Calculated properties

## titanium(IV) oxide in P4₂/mnm, rutile-type structure, in shear on (010) along [001], other stresses relaxed
r²SCAN results
remark: past the first instability in r2SCAN
distance between the Ti-O neighbours that the load stretches most (at 24.5% shear strain): 2.056 Å
distance between the Ti-O neighbours that the load stretches most (at 28% shear strain): 2.081 Å
distance between the Ti-O neighbours that the load stretches most (at 31.5% shear strain): 2.115 Å
distance between the Ti-O neighbours that the load stretches most (at 33.4% shear strain): 2.138 Å
distance between the Ti-O neighbours that the load stretches most (at 35% shear strain): 2.159 Å
distance between the Ti-O neighbours that the load stretches most (at 36.8% shear strain): 2.188 Å